Simulation summary

formula, symmetry, case, theory, remark, result
TiSi2 (titanium silicide), No. 70, "Hf_Si, a < b < c", RPBE + defect scattering theory, not checked against measurements, residual resistivity in the dilute limit (averaged over directions) 30.9 μΩ cm per at.%
GaN (gallium nitride), No. 186, "ordered alloy with indium at a site fraction x = 1/6 on the gallium sublattice, hexagonal wurtzite, P31m-symmetric Ga5InN6 cell with no net charge, shear deformation in the (10-10)[-12-10] system, otherwise stress-free", PBEsol, -, true shear stress (at 21% shear strain) 15.5 GPa; true shear stress (at 24.5% shear strain) 16.4 GPa; true shear stress (at 28% shear strain) 16.5 GPa; true shear stress (at 29.8% shear strain) 16.3 GPa; true shear stress (at 31.5% shear strain) 15.9 GPa
aqueous cleavage of the Hf-N bond of Hf(NH2)3-NHHf(NH2)3 (a cluster model of a nitrogen-rich nitride of Hf) by H3PO4, -, "3 additional explicit waters, etchant concentration 1 mol/L, via initial coordination of the entering group to the metal", ωB97M-V/C-PCM//B3LYP-D4, "this method missed its lab check; the change with temperature is unreliable; another path, with a much lower barrier, may be taken instead; the metal has fewer neighbors than in many solids, so may react far more easily than its film; the metal may hold too few waters; ωB97M-V's barriers on metals are below measured ones; forms with a further bridge, which can be much lower, were left out", "log10 of the Eyring rate per bond in s⁻¹ (80 °C, 1 mol/L of etchant) 2.5; log10 of the Eyring rate per bond in s⁻¹ (160 °C, 1 mol/L of etchant) 4.5"
"freestanding HfO2 membrane with (010) faces and 5 cation layers, derived from the polar oIII polymorph (Pca2_1)", -, "without surface passivation, polar axis along [001]", r²SCAN+rVV10, not checked against measurements; it may have no barrier to the lower form; only metastable, mean bond length in cation layer 1 (counted from the face with the higher vacuum level) 2.075 Å; mean bond length in cation layer 2 (counted from the face with the higher vacuum level) 2.128 Å; mean bond length in cation layer 3 (counted from the face with the higher vacuum level) 2.116 Å; mean bond length in cation layer 4 (counted from the face with the higher vacuum level) 2.125 Å; mean bond length in cation layer 5 (counted from the face with the higher vacuum level) 2.063 Å